formula & space group & theory & valence-band separation E_v1 − E_v2 [eV] \\
\hline
NaTl2GaF6 & Fm-3m & DFT-r2SCAN & 0.00 \\
Cs3LiTh2S6 & C2/m, #12 & r2SCAN+rVV10 & 0.00 \\
Mg2Si2As3P & C2 & DFT-r2SCAN & 0.22 \\
Ca2GeAs2 & P2_1/c, #14 & DFT-r2SCAN & 0.00 \\
CsLiHgBr4 & P2_1/m, #11 & r2SCAN+rVV10 & 0.04 \\
La3LuBeS7 & P6_3, #173 & DFT-r2SCAN & 0.00 \\
Ba3WN4 & Pbca, #61 & DFT-r2SCAN & 0.00 \\
C6H6BIO2 & P-1 & r2SCAN+rVV10 & 0.06 \\
Li2IrCuH6 & P-3m1, #164 & DFT-r2SCAN & 0.00 \\
YAg2BiS4 & P2/m & DFT-r2SCAN & 0.59 \\
Ba10(PO4)6S & P-3 & DFT-r2SCAN & 0.00 \\
LaPaGe2O8 & I-4m2, #119 & DFT-r2SCAN & 0.00 \\
YCuSnTe2Se & Cmcm, #63 & r2SCAN+rVV10 & 0.05 \\
BaThN2 & P6_3/mmc, #194 & DFT-r2SCAN & 0.52 \\
scandium sulphate & R-3c, #167 & DFT-r2SCAN & 0.01 \\
Ca2ZnAsP & P2_1/m, #11 & DFT-r2SCAN & 0.01 \\
C12H16N2 & P21/c & r2SCAN+rVV10 & 0.00 \\
magnesium bisulfate & P2_1/c, #14 & DFT-r2SCAN & 0.00 \\
BaSiSe3 & P2_1/c, #14 & r2SCAN+rVV10 & 0.11 \\
hexagonal close-packed xenon & - & r2SCAN+rVV10 & 0.00 \\
LaCoH6 & R-3m, #166 & DFT-r2SCAN & 0.08 \\
CsAlP2SeS6 & C2 & r2SCAN+rVV10 & 0.11 \\
RbIn(SeO4)2 & R-3, #148 & DFT-r2SCAN & 0.00 \\
XeNO3F & P21/c & r2SCAN+rVV10 & 0.00 \\